Computed values

| formula | space group | system | theory | remark | result |
|---|---|---|---|---|---|
| Sc<sub>5</sub>Te<sub>3</sub> | P6<sub>3</sub>/mcm | Zr substitutional on Sc (8-fold site), 10% Zr | LDA (VWN) | - | mean density of states in a window of roughly ±0.4 eV centred on E<sub>F</sub> 0.874 states/eV per atom |
| Sc<sub>5</sub>Si<sub>3</sub> | P6<sub>3</sub>/mcm | - | OFR2 | - | mean density of states in a window of roughly ±0.4 eV centred on E<sub>F</sub> 0.635 states/eV per atom |
| Ir<sub>2</sub>VW | P4/mmm | neutral Ir monovacancy, 32-atom cell | DFT-HSE06 | - | mean density of states in a window of roughly ±0.4 eV centred on E<sub>F</sub> 0.554 states/eV per atom |
| GaMg<sub>2</sub> | R32 | - | r²SCAN+D3(BJ)-ATM | doubtful | mean density of states in a window of roughly ±0.4 eV centred on E<sub>F</sub> 0.333 states/eV per atom |
| Cr<sub>7</sub>Mo | R-3m | - | r²SCAN+rVV10 | - | mean density of states in a window of roughly ±0.4 eV centred on E<sub>F</sub> 0.709 states/eV per atom |
| Au<sub>3</sub>GaMg<sub>4</sub> | P4/mmm | Sn substitutional on Ga, 1 in 4 | DFT-PBEsol | doubtful | mean density of states in a window of roughly ±0.4 eV centred on E<sub>F</sub> 0.280 states/eV per atom |
| Ba8Cu5AuZn2 | Fmm2 | - | DFT-r2SCAN | doubtful: it relaxed to a cell whose proportions differ from the given one's by over 8% | mean density of states in a window of roughly ±0.4 eV centred on E<sub>F</sub> 0.749 states/eV per atom; energy of mixing ΔE<sub>mix</sub> (reference states: Ba<sub>4</sub>Au<sub>3</sub>Zn and Ba<sub>4</sub>Cu<sub>3</sub>Zn, both in space group Pmm2) 2.655 meV atom⁻¹ |
| Al<sub>2</sub>InPd<sub>8</sub> | C2/m | - | mBEEF | - | mean density of states in a window of roughly ±0.4 eV centred on E<sub>F</sub> 0.399 states/eV per atom |
| MoNb<sub>2</sub>Se<sub>2</sub>Te<sub>4</sub> | P3m1 | - | OFR2 | - | mean density of states in a window of roughly ±0.4 eV centred on E<sub>F</sub> 0.627 states/eV per atom |
| Al<sub>3</sub>CuTi<sub>2</sub> | P3m1 | neutral Ti monovacancy (next to 6 Al and 6 Ti), 24-atom cell | DFT-PBEsol | - | mean density of states in a window of roughly ±0.4 eV centred on E<sub>F</sub> 0.730 states/eV per atom |
| Sc3In2Al | P4/mmm | Cd substituting for In, 1 in 8 | DFT-r2SCAN | - | mean density of states in a window of roughly ±0.4 eV centred on E<sub>F</sub> 0.747 states/eV per atom |
| CuGa<sub>4</sub>Ni | Fmmm | Au substitutional on Ni, 1 in 4 | DFT (LDA) | - | mean density of states in a window of roughly ±0.4 eV centred on E<sub>F</sub> 0.402 states/eV per atom |
| C<sub>8</sub>HfMo<sub>2</sub>TaZr<sub>4</sub> | C2/m | - | rMS-RPBEl | - | mean density of states in a window of roughly ±0.4 eV centred on E<sub>F</sub> 0.333 states/eV per atom |
| AlNi<sub>2</sub>V | P4/mmm | - | OFR2 | - | mean density of states in a window of roughly ±0.4 eV centred on E<sub>F</sub> 0.896 states/eV per atom |
| AgLaMg<sub>2</sub> | F-43m | Zn substitutional on Mg (next to 4 Ag and 4 Mg), 1 in 16 | DFT-PBEsol | - | mean density of states in a window of roughly ±0.4 eV centred on E<sub>F</sub> 0.561 states/eV per atom |
| Ge6Si3C | I-4m2 | B substituting for C, 1 in 5 | GFN1-xTB (tight binding) | - | mean density of states in a window of roughly ±0.4 eV centred on E<sub>F</sub> 0.123 states/eV per atom |